We ran HSE06 on r2SCAN geometries on cubic SiC (3C, F-43m) with 3.12% of the carbon atoms replaced by zinc (1.5×10²¹ cm⁻³) (periodic neutral impurities, r2SCAN lattice of the undoped host, spin-orbit coupling neglected) (remark: not checked against measurements; the valence band edge is ill-defined) and found that its calculated mean energy of the second-lowest majority-spin Zn p level in the gap (above the valence band edge) is 1.37 eV, its calculated bottom of the second-lowest majority-spin Zn p level in the gap (above the valence band edge) is 1.37 eV, its calculated top of the second-lowest majority-spin Zn p level in the gap (above the valence band edge) is 1.37 eV, its filling of the second-lowest majority-spin Zn p level in the gap is 100 % and its share on Zn of the second-lowest majority-spin Zn p level in the gap is 26 %.